| compound | symmetry | theory | (1/ρ)(dρ/dT) at 300 K [% per K] | 77 K resistivity [micro-ohm cm] | 8 nm wire resistivity at 300 K along the best of three axes [micro-ohm cm] | 300 K current-weighted mean free path of conduction electrons [nm] | Drude momentum relaxation time at 300 K [fs] | Wiedemann–Franz electronic thermal conductivity at 300 K [W/mK] |
|---|---|---|---|---|---|---|---|---|
| Zr6ON | R-3 | r2SCAN | 0.38 | 8.3 | 69 | 3.9 | 12 | 12 |
| zirconium tantalum nitride (ZrTaN) | P4/nmm | PBEsol + spin-orbit coupling | 0.41 | 2.5 | 31 | 6.4 | 8.9 | 34 |
| TaNbMn2 | P4/mmm | r2SCAN | 0.39 | 0.50 | 23 | 34 | 41 | 150 |
| yttrium zirconium nickel arsenide (Y5Zr3Ni16As12) | P-62m | PBEsol | 0.36 | 29 | 89 | 2.1 | 11 | 3.9 |